asymmetric 14.6° tilt grain boundary about [0001], (5 -9 4 0)/(1 -3 2 0) in hcp Ru by GGA-PBEsol (remark: not checked against measurements) → grain boundary formation energy 1.84 J m⁻²
Σ21 (111) twist grain boundary in fluorite NiSi2 by RPBE (remark: not checked against measurements) → σGB (grain boundary energy) 0.658 J m⁻²
the (011) twin boundary in monoclinic ZrO2 by GGA-PBEsol (remark: not checked against measurements; may depend on the cell's size) → σGB (grain boundary energy) 0.574 J m⁻²
the asymmetric 52.2° grain boundary (3 -4 0)/(2 -11 10) (Σ75) in CsCl-type IrAl by RPBE (remark: not checked against measurements) → grain boundary formation energy 1.34 J m⁻²
the Σ49 (9-14)[11-2] symmetric tilt grain boundary in bcc W by RPBE (remark: the same calculation in r2SCAN missed its lab check) → σGB (grain boundary energy) 2.668 J m⁻²
Σ3 (110) twist grain boundary in fluorite CoSi2 by r2SCAN meta-GGA (remark: not checked against measurements) → grain boundary formation energy 0.712 J m⁻², ΔV/A 0.10 angstrom
Σ33 (714)[11-2] symmetric tilt grain boundary in fcc Rh by r2SCAN meta-GGA (remark: this method missed its lab check) → grain boundary formation energy 1.587 J m⁻², ΔV/A 0.34 angstrom
Σ19 (116)[1-10] symmetric tilt grain boundary in rock-salt MgO by GGA-PBEsol (remark: not checked against measurements) → σGB (grain boundary energy) 2.151 J m⁻²
the Σ3 (111)[1-10] symmetric tilt grain boundary in CsCl-type RhAl by RPBE (remark: not checked against measurements) → σGB (grain boundary energy) 1.452 J m⁻²
the Σ99 (771)[1-10] symmetric tilt grain boundary in rock-salt TiN by RPBE (remark: not checked against measurements; a lower structure may exist) → σGB (grain boundary energy) 1.583 J m⁻²
Σ3 (110)/(114) [1-10] asymmetric tilt GB in bcc Ta by r2SCAN meta-GGA (remark: this method missed its lab check; may depend on the cell's size) → σGB (grain boundary energy) 1.080 J m⁻², ΔV/A 0.16 angstrom
asymmetric tilt GB with tilt axis [110], misorientation angle 45.0° and boundary planes (-2 2 7) and (-5 5 3) in CsCl-type NiAl by GGA-PBEsol (remark: not checked against measurements) → grain boundary formation energy 1.06 J m⁻²
(101)[010] symmetric tilt grain boundary in θ-CuAl2 by r2SCAN meta-GGA (remark: not checked against measurements; a lower structure may exist; sensitive to the k-points) → σGB (grain boundary energy) 0.217 J m⁻², ΔV/A -0.04 angstrom
(20-25) twin grain boundary in WC-structured TaN by r2SCAN meta-GGA (remark: not checked against measurements) → grain boundary formation energy 2.211 J m⁻², ΔV/A 0.46 angstrom
asymmetric Σ3 [1-10] tilt boundary with (22-1) and (001) boundary planes in RuAl with the CsCl structure by GGA-PBEsol (remark: not checked against measurements) → σGB (grain boundary energy) 1.281 J m⁻²
WC(10-13) twin GB (WC prototype) by GGA-PBEsol (remark: not checked against measurements) → σGB (grain boundary energy) 2.776 J m⁻²